At the PBEsol ΔSCF on r2SCAN+rVV10 geometries level, a surface Al atom (bonded to 6 Ni and 4 Al, and to I of the adsorbate; level with the adsorbate-free surface's top heavy atom; one of 2 alike) beside reacted TiI4 (split into I3Ti (on Ni) and I (on Al and Ni)) on bare NiAl(110) (coverage 1.08 per nm²) (remark: its lab check passed, but had no case like this; other products may be lower) shows an Al 2p3/2 binding energy shift relative to the substrate peak of 0.23 eV.
At the CCSD(T)-corrected RPA+rSE//r2SCAN+rVV10 level, HCl/Si(100)-p(2×2), clean surface with buckled dimers (undissociated, 0.85 molecules/nm²) (remark: not checked against measurements; at best metastable, as a reacted form is lower in r2SCAN+rVV10) shows a ΔE_ads (negative means binding) of -0.30 eV.
According to r2SCAN+rVV10//rev-vdW-DF2, hydrogen loss from adsorbed H2O (H2O* → OH* + H*) on the Mo/Si-terminated (110) slab of tetragonal MoSi2 (remark: the same calculation in rev-vdW-DF2 missed its lab check) has an activation barrier relative to the adsorbed reactant of 1.10 eV and a TS energy vs. gas-phase reactant of 0.30 eV.
At the PBEsol on rescaled r2SCAN geometries level, a free-standing (10-10) nanofilm (thickness 0.71 nm) of Os (osmium) (space group No. 194) (6 atomic planes, both surfaces ending in Os 0.79 Å above the adjacent plane as cut) (remark: not checked against measurements) shows an energy per atom relative to the bulk crystal at 0 K of 0.933 eV atom⁻¹ and an effective surface energy γ_eff at 0 K (excess energy per nominal area) of 3.81 J m-2.
At the DD-RSH-CAM level, a P substitutional on Zn in zinc-blende ZnSe (space group No. 216) shows a 0–0 transition energy for hole capture starting from charge state 0 of 1.88 eV, a dFC (hole capture, initial charge state 0) of 0.93 eV, a mean phonon energy of the q → q + 1 hole-capture transition with q = 0 of 13 meV, a lower limit on the Huang–Rhys factor for hole capture by a center of charge 0 of 73.8, a classical activation energy for non-radiative capture of a hole by the defect with charge 0 of 0.24 eV and a PL band maximum ħω_max for radiative capture of a VBM hole in charge state 0 of 0.94 eV.
According to r2SCAN meta-GGA, H_O in a-InZnO (In:Zn = 1:1) (H bound to In/Zn at 1.76/2.09 Å, q = 0, no O closer to H than the one at 2.40 Å) (remark: a learned potential made the glass) has a Bader atomic charge of H of -0.34 e.
According to r2SCAN meta-GGA, a Zn atom (bonded to 4 O; 2.41 Å from the defect) at interstitial H (charge +1; as a hydroxyl; nearest metals Zn at 2.4 Å, In at 2.6 Å, In at 2.7 Å, Zn at 2.9 Å and Zn at 3.0 Å) in amorphous InGaZnO4 (cooled at 3 K/ps) (remark: such values missed their lab check; a learned potential made the glass) has a QCC C_Q for Zn-67 of 14.8 MHz and a quadrupole asymmetry parameter η of 0.71.
At the ωB97M-V//ωB97X-D3(BJ) level, gaseous LaH(NHMe)2 (name: hydridobis(methylamido)lanthanum) shows an energy change on relaxation and rearrangement of the cation after vertical ionization of -2.31 eV and an energy of the optimised anion relative to the vertically formed anion of -0.10 eV.
According to PBE0-D3(BJ)/SMD//B3LYP-D4, Si–Si oxidation by HO2⁻(aq) in silicon modeled as the SiH2(OH)-SiH(SiH3)2 cluster (3 additional explicit water molecules, 1 M etchant, stepwise oxidation) (remark: this method missed its lab check; the change with temperature is unreliable) has a log10 of the per-bond transition state theory rate in s⁻¹ at 80 °C in 1 M etchant of 7.0.
According to r2SCAN meta-GGA, a Zn atom (neighbours O at 1.89, 1.90, 1.93 and 2.10 Å; nearest metal Ga at 3.06 Å; 4.76 Å from the defect) at an O vacancy (charge +1; the missing O was bonded to 1 In, 1 Ga and 1 Zn; nearest metals In at 1.9 Å, Zn at 2.0 Å, Ga at 2.6 Å, Ga at 3.7 Å and Ga at 3.9 Å) in amorphous 1:2:1 indium-gallium-zinc oxide (remark: not checked against measurements; a learned potential made the glass; the isotropic part lacks core polarization; this form is never the stable one in HSE06) has an isotropic HFCC of ⁶⁷Zn of 6.2 MHz, a ⁶⁷Zn hyperfine coupling Axx (smallest-magnitude principal value) of 5.2 MHz, a ⁶⁷Zn hyperfine principal value (intermediate in magnitude) of 5.9 MHz and a principal ⁶⁷Zn hyperfine coupling constant of largest magnitude of 7.5 MHz.
At the r2SCAN+rVV10 level, the reaction C5H7O2* + H2O → Hacac + OH* at a full inhibitor layer of acetylacetone (enol) (bound by Hacac → C5H7O2* + ½ H2; 2.5 per nm²) on clean (0001) surface of ruthenium (lateral cell area: 1.57 nm²) shows a Bader charge on the reacting H atom in the transition state of 0.48 e.
At the GGA-PBEsol level, La3HfSb5 (space group No. 193) (r²SCAN geometry) (remark: without dispersion, so weakly bound layers or chains may lie too far apart) shows an areal ballistic conductance for transport normal to the (0001) plane of 0.281 ×10¹⁵ S/m², an areal ballistic conductance for transport normal to the (10-10) plane of 0.113 ×10¹⁵ S/m², an areal ballistic conductance for transport normal to the (11-20) plane of 0.115 ×10¹⁵ S/m² and an areal ballistic conductance for transport normal to the (10-11) plane of 0.248 ×10¹⁵ S/m².